Computed values

r²SCAN molecular dynamics predicts that the recoil ejection of Cu from the surface of initially bare Cu(111), then modified (added O: 9.1 per nm²) (kick along the outward normal to the Cu atom, which has 6 Cu-Cu and 2 Cu-O bonds to the surface and lies 0.75 Å below the highest atom, 0.66 nm² cell at 0 K, one trajectory after a recoil of 7.825 eV) (remark: may be off, as the trajectory didn't conserve energy well) has a ΔE_pot(t = 10.52 fs) of 0.73 eV, a ΔE_pot(t = 22.64 fs) of 1.74 eV, a ΔE_pot(t = 36.05 fs) of 3.02 eV, a ΔE_pot(t = 48.67 fs) of 3.97 eV, a ΔE_pot(t = 66.07 fs) of 4.67 eV and a ΔE_pot(t = 87.07 fs) of 5.41 eV.
optB88-vdW//rev-vdW-DF2 gives the reaction Rh(CH2CHCHCH2)(Cp)* → Rh(cyclo[CCHCHCHCH])(CH2CHCHCH2)* + H* on Rh(211) precovered with 7.3 CO per nm² (1.78 nm² cell) (remark: the same calculation in rev-vdW-DF2 missed its lab check on clean surfaces' barriers) a barrier height from the adsorbed reactant to the transition state of 1.41 eV and an apparent activation energy relative to the gas-phase reactant of -1.78 eV.
ωB97M-V//r²SCAN+rVV10 gives the reaction MgI* + F* + SiI4(g) → MgI2* + SiFI3(g) at a top Mg atom (originally bonded to 5 F) on MgF2(110) surface (1.58 nm² cell) (remark: not checked against measurements; a state may be metastable) a reaction energy ΔE for taking up the ligand of 0.61 eV.
r2SCAN gives N on O's site in bixbyite In2O3 [Ia-3] (net spin 1 μB at charge 0 and 0 μB at charge -1) (remark: the host also self-traps holes; such values missed their lab check) an emission bandwidth at 0 K for hole capture by a center of charge -1 of 0.38 eV.
r²SCAN with half a core hole gives an O atom (neighbours Zn at 1.98 Å (which has 4 O), Zn at 2.02 Å (4 O), In at 2.17 Å (5 O), In at 2.37 Å (6 O)) in a-InZnO (In:Zn = 1:3) (defect-free, quenched sample 6, 1 eV broadening, energy scale calibrated to ZnO's measured peak) (remark: not checked against measurements; a learned potential made the glass) a σ_peak (O K-edge absorption, 1st of 2 peaks) of 1.10 Mb and an O K-edge XAS peak cross-section (peak 2 of 2) of 0.54 Mb.
rev-vdW-DF2 gives HCl adsorbed on Al/Cu-terminated η2-CuAl(001) (axes b < c < a) (remark: this method missed its lab check on binding energies) a Gibbs adsorption energy within the harmonic approximation at 200 °C and 10 Pa of 0.65 eV, a Gibbs adsorption energy within the harmonic approximation at 300 °C and 10 Pa of 0.85 eV and a Gibbs adsorption energy within the harmonic approximation at 400 °C and 10 Pa of 1.05 eV.
ωB97M-V/C-PCM//B3LYP-D4 predicts that the scission by HF(aq) with HCl(aq) of the Si–N bond in the Si(NHSiH3)(NH2)2-NH2 cluster model of SiN_x (3 further explicit waters, etchant at 1 mol/L, its parts already together, associative path) (remark: this method missed its lab check) has a ΔG‡ of TS3 (step with 2 H transfers) with respect to the separated reactants at 25 °C of -77.0 kJ/mol, a ΔG for forming the fifth intermediate, an adduct, from the separate reactants at 25 °C of -92.5 kJ/mol, a Gibbs energy of the Si–F bond-forming transition state TS4 referenced to infinitely separated reactants at 25 °C of -68.6 kJ/mol, a free-energy change for forming the sixth intermediate (adduct) from the separated reactants at 25 °C of -163.9 kJ/mol, a relative free energy ΔG of the Si–N bond-breaking transition state TS5 at 25 °C (separated reactants taken as zero) of -132.5 kJ/mol and a Gibbs free energy of the product complex relative to the separated reactants at 25 °C of -157.8 kJ/mol.
PBEsol gives perovskite BaTiO3 with 1 Mg for Ti and 2 Nb for Ti in 8 formula units (lowest arrangement found, stress-free, space group Cm, pseudocubic axes a ≤ b ≤ c, single domain at 0 K and fixed strain) (remark: the same calculation in r2SCAN+rVV10 missed its lab check; the cell is polar, so this may be a frozen ferroelectric's response) a mean zero-frequency dielectric permittivity ε(0) of 71.6, a static dielectric constant along a of 110, a b-axis static k value of 52.4 and a c-axis static κ of 52.4.
harmonic transition-state theory on rev-vdW-DF2 gives the reaction SiF2CH3* → CH3* + SiF2* on Si-terminated HfSi(210) (axes b < c < a) (remark: this method missed its lab check on barriers) a log10(kf/s⁻¹) at 200 °C of 2.8, a log10(kf/s⁻¹) at 300 °C of 4.6, a log10(kf/s⁻¹) at 400 °C of 5.8 and a log10 of the backward rate constant in site⁻¹ s⁻¹ at 300 °C and unit coverages of 11.2.
DD-r²SCAN predicts that Ti on In's site in zinc-blende InP [F-43m] (net spin 0 μB at charge +1 and 1 μB at charge 0) (remark: such values missed their lab check) has a reorganisation energy λ for q = +1, starting at the q = 0 equilibrium geometry of 0.18 eV, a Huang–Rhys factor in charge state +1, starting from the geometry of charge state 0 of 6.9, a 1D effective phonon energy ħΩ, charge +1, +1/0 CCD of 25 meV, a reorganisation energy λ for q = 0, starting at the q = +1 equilibrium geometry of 0.18 eV, a Huang–Rhys factor in charge state 0, starting from the geometry of charge state +1 of 6.9 and a 1D effective phonon energy ħΩ, charge 0, +1/0 CCD of 24 meV.
RPBE//rev-vdW-DF2 predicts that CH2OH* on O-precovered Ru(0001), 5.9 O nm⁻² (1.02 nm² cell) (remark: the same calculation in rev-vdW-DF2 missed its lab check on clean surfaces) has a formation energy referenced to gas-phase CH4, H2O and H2 of 1.87 eV and a shift in adsorption energy vs. the clean surface (positive if weaker) of 0.16 eV.
r²SCAN ΔSCF on r²SCAN+rVV10 geometries predicts that a C atom (in C2H6N; bonded to 3 H and N; one of 2 alike) of the adsorbed product of the step Hf(NMe2)4 → Hf(NMe2)3* + NMe2* on bare InAs(110) (coverage 0.64 per nm²) (remark: not checked against measurements; the product may have lower forms) has a C 1s CLS referenced to C bonded to 3 H and N in free Hf(NMe2)4, average of 8 like atoms of -1.52 eV, a ΔEIS(C 1s) relative to C bonded to 3 H and N in gaseous Hf(NMe2)4, averaged over 8 such atoms of 0.13 eV and a C 1s core-level shift, final-state (screening) term, referenced to the average over 8 C bound to 3 H and N in gaseous TDMAH of -1.65 eV.
B2GP-PLYP-D3(BJ)//ωB97X-D3(BJ) gives the gas-phase dissociative electron attachment e⁻ + BMe2(CH2SiMe3) → BMe(CH2SiMe3)⁻ + CH3 (remark: not checked against measurements) a thermodynamic energy threshold E_thr at 0 K of 4.30 eV.
PW6B95-D3(BJ)//ωB97X-D3(BJ) predicts that the protolysis reaction ReCl5(g) + (CH3)3CNH2(g) → Re((CH3)3CNH)Cl4(g) + HCl(g) (remark: the same calculation in ωB97M-V missed its lab check on transition metals' reaction enthalpies; strong spin-orbit coupling is left out) has a H(products) − H(reactants) at 298 K of -56.1 kJ/mol.
r2SCAN gives the complex formed by a strontium monovacancy and hydrogen at an interstitial site in antiferrodistortive strontium titanium oxide (charge -1, Cs symmetry, local vibrational mode: the 2nd highest of 2, a bend or wag of H across its bond to O) (remark: the perfect host has unstable modes in r2SCAN) a harm. freq. of 890 1/cm and an ω_harm (¹⁶O→¹⁸O, one O at 0.97 Å from defect H) of 886 1/cm.
PBEsol on HSE06 geometries predicts that an O vacancy with added F (charge +1; 5.5 Å into the amorphous HfO2 from the interface; nearest its centre are F at 0.0 Å, Hf at 2.1 Å and Hf at 2.1 Å) in a stack of a-HfO2 on a-In2O3 (remark: atoms' shifts narrowly missed their lab check; one small model of the interface) has a defect-induced Hf 4f XPS binding energy shift in the initial-state approximation for the one atom of the lower-valued of 2 types located 2.1 Å from the center of the defect of 0.53 eV, a defect-induced Hf 4f BE shift without final-state effects (one atom 2.1 Å from the defect center, higher signed value of the 2 site types there) of 0.70 eV, a defect-induced initial-state ΔEB(O 1s) for one atom at a distance of 2.6 Å from the defect center of 0.09 eV, a defect-induced initial-state ΔEB(O 1s) for one atom at a distance of 2.7 Å from the defect center of 0.19 eV, a defect-induced O 1s XPS binding energy shift in the initial-state approximation for the one atom of the lower-valued of 2 types located 2.9 Å from the center of the defect of 0.07 eV and a defect-induced O 1s BE shift without final-state effects (one atom 2.9 Å from the defect center, higher signed value of the 2 site types there) of 0.18 eV.